1. NbNiSi in P-62m: DFT-PBEsol (remark: without LO-TO splitting) highest Γ-point phonon frequency 436 cm-1
2. SrTaNO2 in P4mm: DFT-PBEsol (remark: doubtful) ε_∞ (isotropic average) 5.947, orientationally averaged refractive index in the long-wavelength limit 2.439
3. hexagonal diyttrium carbide in P6_3/mmc: DFT-HSE06 (remark: doubtful: it includes the strain energy of another functional's geometry) energy relative to the R-3m phase 40.91 meV per atom
4. tetragonal Y3Au2In in P4/mmm: PET-OMat-S (machine-learned potential) ΔH_f -0.76 eV/atom
5. tetragonal KCaSb in P4/nmm: AM05 ΔH_f -0.83 eV/atom
6. rhombohedral Zn4HgS5 in R3m: DFT-HSE06 calculated bandgap 1.95 eV
7. tetragonal La2Ru2GeSi in P4mm, at 2 GPa: r2SCAN+SOC calculated bandgap 0.00 eV
8. hexagonal SrZnOTe in P6_3mc: DFT-PBEsol B_0 52 GPa
9. tetragonal In2SbBi in P-4m2: DFT-r2SCAN ΔH_f -0.16 eV/atom
10. monoclinic SrSe4 in C2/c: DFT-HSE06 (remark: doubtful: this method may have relaxed the cell to another structure than the given one) calculated minimum direct energy gap 1.859 eV
11. tetragonal SrCuIn3 in I4mm: DFT-PBEsol single-crystal elastic constant C33 81.13 GPa, single-crystal elastic constant C44 29.62 GPa, ħω_p (directional average) 5.882 eV, intraband plasma frequency ω_p (E ∥ ab) 5.953 eV, bare c-axis plasma frequency ω_p,c 5.738 eV, mean ρ_0 × λ over crystal directions 13.20 10⁻¹⁶ Ω m²
12. trigonal Pd2In3 in P-3m1, +2.4% uniaxial strain along [0001], other dimensions held: DFT-HSE06 calculated bandgap 0.00 eV